Computed values

HSE06 on r²SCAN geometries run on MgZnO2 (Pmc21) with Ta on 6.25% of the Mg sites (1.3×10²¹ cm⁻³), ordered alloy, periodic array of neutral dopants, at the undoped r2SCAN lattice, site symmetry 1, no spin-orbit coupling (remark: not checked against measurements; another form is close in energy, and other methods may prefer it) finished: Fermi level above the conduction band edge = 0.736 eV
LAK on r²SCAN geometries run on MgZnO2, Pmc2₁ phase, with 6.25% of Mg replaced by Sb (1.3 × 10^21 cm^-3), ordered alloy, charge-neutral dopants repeated periodically, cell at the pristine-host r2SCAN lattice, dopant site symmetry m (Cs), spin-orbit omitted (remark: not checked against measurements; another form is close in energy, and other methods may prefer it; the Fermi level is uncertain) finished: Fermi level above the conduction band edge = 0.697 eV
TASK on r²SCAN geometries run on MgZnO2, Pmc2₁ phase, with 3.12% of O replaced by F (1.3 × 10^21 cm^-3), ordered alloy, periodic array of neutral dopants, site beside 2 Mg and 2 Zn, at the undoped r2SCAN lattice, site symmetry m, no spin-orbit coupling (remark: not checked against measurements; another form is close in energy, and other methods may prefer it) finished: Fermi level above the conduction band edge (undoped host with as many electrons in rigid bands) = 1.021 eV, density of states at the Fermi level (undoped host with as many electrons in rigid bands) = 2.3e+21 per eV per cm³
LAK on r²SCAN geometries run on S-doped InN (P63mc, 1.39% of N sites substituted, 4.5×10²⁰ cm⁻³), non-SOC calculation, ordered array of neutral impurities, host at its undoped r2SCAN lattice constants (remark: not checked against measurements) finished: Fermi level above the conduction band edge = 1.168 eV
r2SCAN run on ZnO (P63mc) with Bi on 6.25% of the Zn sites (2.6×10²¹ cm⁻³), periodic array of neutral dopants, at the undoped r2SCAN lattice, no spin-orbit coupling (remark: not checked against measurements; the Fermi level is uncertain) finished: Fermi level above the conduction band edge = 1.014 eV
LAK on r²SCAN geometries run on F-43m InSb containing 2.3×10²⁰ cm⁻³ of Sn_In defects (1.56% of In sites), ordered doping with neutral centers, lattice parameters constrained to undoped r2SCAN+rVV10 values, excluding spin-orbit coupling (remark: not checked against measurements) finished: Fermi level above the conduction band edge (undoped host with as many electrons in rigid bands) = 0.763 eV, density of states at the Fermi level (undoped host with as many electrons in rigid bands) = 1.9e+21 per eV per cm³
HSE06 on r²SCAN geometries run on Al-doped wurtzite CdS (P6₃mc) with Al on 2.78% of the Cd sites (5.5×10²⁰ cm⁻³), ordered doping with neutral centers, lattice parameters constrained to undoped r2SCAN+rVV10 values, excluding spin-orbit coupling (remark: not checked against measurements) finished: Fermi level above the conduction band edge = 0.960 eV
TASK on r²SCAN geometries run on Si-doped InN (P63mc, 1.39% of In sites substituted, 4.5×10²⁰ cm⁻³), non-SOC calculation, ordered array of neutral impurities, host at its undoped r2SCAN lattice constants (remark: not checked against measurements) finished: Fermi level above the conduction band edge (undoped host with as many electrons in jellium) = 1.181 eV
LAK on r²SCAN geometries run on Zn2SnO4 (P4122) with 6.25% Ti substitution for Zn (1.5×10²¹ cm⁻³), periodic neutral impurity centers of point group 2, first coordination shell of 6 O, pristine r2SCAN lattice vectors, non-SOC calculation (remark: not checked against measurements; the Fermi level is uncertain) finished: Fermi level above the conduction band edge = 1.327 eV
r2SCAN run on MgZnO2 (space group 26, Pmc2₁) with an Mo concentration of 6.6×10²⁰ cm⁻³ on Zn sites (3.12% of them), ordered alloy, periodic array of neutral dopants, at the undoped r2SCAN lattice, site symmetry 1, no spin-orbit coupling (remark: not checked against measurements; another form is close in energy, and other methods may prefer it) finished: Fermi level above the conduction band edge (undoped host with as many electrons in rigid bands) = 0.752 eV, density of states at the Fermi level (undoped host with as many electrons in rigid bands) = 1.6e+21 per eV per cm³
TASK on r²SCAN geometries run on heavily Sb-doped In2O3 (Ia-3) with 3.12% substitution on the In sublattice (9.5×10²⁰ cm⁻³), periodic neutral impurity centers of point group -3, first coordination shell of 6 O, pristine r2SCAN lattice vectors, non-SOC calculation (remark: not checked against measurements; another form is close in energy, and other methods may prefer it) finished: Fermi level above the conduction band edge (undoped host with as many electrons in jellium) = 1.612 eV
LAK on r²SCAN geometries run on Zn2SnO4 (P4122) with 6.25% In substitution for Zn (1.5×10²¹ cm⁻³), periodic neutral impurity centers of point group 2, first coordination shell of 6 O, pristine r2SCAN lattice vectors, non-SOC calculation (remark: not checked against measurements; another form is close in energy, and other methods may prefer it) finished: Fermi level above the conduction band edge (undoped host with as many electrons in rigid bands) = 1.361 eV, density of states at the Fermi level (undoped host with as many electrons in rigid bands) = 2.2e+21 per eV per cm³